First-principles data

| Compound | Symmetry | System | Method | Remark | Result |
|---|---|---|---|---|---|
| clean AlN(10-10) | - | band of the symmetric C-H stretch of CH3 bonded to N (6 modes per cell) at the reacting site after the step Hf(NMe2)4 → Hf(NMe2)3* + NMe2*, 0.9 nm² cell | HSE06-D3(BJ) | not checked against measurements; this method's intensities are noisy here, and weak ones by twofold or more; the product may have lower forms | infrared band strength per cell for out-of-plane polarisation 88 km/mol |
| inward diffusion of N at the Al/Ir-terminated IrAl(110) surface | - | the most weakly bound atom of an adsorbed layer of 5.9 N atoms/nm² (3 per cell), with the others left on the surface, from its most stable site up to 2.15 Å deep to that 2.15 to 4.3 Å deep | rev-vdW-DF2 + harmonic transition-state theory | not checked against measurements; the layer reconstructs the surface, and other reconstructions may be lower | log₁₀[k(200 °C)/s⁻¹] -11.5; log₁₀[k(300 °C)/s⁻¹] -7.2; log₁₀[k(400 °C)/s⁻¹] -4.3 |
| gallium nitride | - | Si–Mg complex (Si_Ga–Mg_Ga), charge 0, C1 symmetry, local vibrational mode: the 8th highest of 9, in a phonon gap | r2SCAN | - | angle between the c axis and the displacement of the defect Si atom 86 deg |
| IGZO | P2/m, monoclinic | H–vacancy complex (H_i–Va_In), with its cations ordered, on the In site with 6 O neighbours at a mean 2.19 Å, net spin 1 μB at charge -1 and 0 μB at charge -2 | r2SCAN | such energies were too low in their lab check | vertical emission energy for radiative electron capture at charge state -1 0.78 eV; E_opt (vertical), hole photoionization to the valence band from charge -1 1.01 eV |
| copper dialuminide | I4/mcm, tetragonal | Cd diffusion by exchange with a vacancy, on Al's site, paired with a vacancy of Al, rich limits set by the pure elements or spontaneous vacancies, ignoring other compounds | RPBE on r²SCAN geometries | the same calculation in r2SCAN missed its lab check; an upper bound; diffusion in real samples may be far faster | activation energy of diffusion with equilibrium vacancies, Cu-rich 1.51 eV; activation energy of diffusion with equilibrium vacancies, Al-rich 1.74 eV |
| reaction WO2Cl2(g) + 3/2 HCHO(g) → W(s) + 3/2 CO2(g) + 2 HCl(g) + 1/2 H2O(g) | - | - | ωB97M(2) with measured sublimation enthalpies | the same calculation in ωB97M-V missed its lab check | enthalpy change of the reaction at 298 K 0.11 eV |
| m-hafnium oxide | - | Y–C complex (Y_Hf–C_O), in its lowest form at each charge | HSE06 | the supercell may bias an open shell's anisotropy; not checked against measurements | P_min (q = +2, E_F at VBM), lowest principal value of the elastic dipole tensor P_ij (P > 0 for expansion) -0.3 eV; intermediate principal value of the elastic dipole tensor (positive = expansive) for charge state +2, Fermi level at the VBM 11.1 eV; highest principal component of the elastic dipole tensor, P_max (charge state +2, Fermi level at the valence band maximum, positive for expansion of the host) 13.3 eV |
| Ir(acac)(CO)2* → Ir(CO)2* + acac* on Ir(211)/CO (7.7 CO per nm²) | - | 1.82 nm² cell, acac: acetylacetonate | RPBE//rev-vdW-DF2 | - | TS energy vs. gas-phase reactant 2.13 eV; transition-state destabilization relative to the clean surface, both energies referenced to the gas (positive = less stable) 4.18 eV |